At the DFT (PBE) level, monoclinic ZrO2 (P2_1/c, monoclinic) (+1.6% isotropic strain within the (100) plane) shows an electron band mass of 1.45 m₀.
At the SevenNet-l3i5 (machine-learned potential) level, Co6TaTi (P4/mmm, tetragonal) ([100] axis strained uniaxially by +2.4%) shows a V/N of 12.0 Å^3/atom.
At the r2SCAN+rVV10 level, Co2NF (R3m, rhombohedral) shows a total magnetic moment per atom of 0.67 Bohr magnetons per atom.
At the Stillinger-Weber (force field) level, Zn5S3Se2 (R3m, rhombohedral) ([1-100] axis strained uniaxially by -2%) shows a V/N of 20.9 Å^3/atom.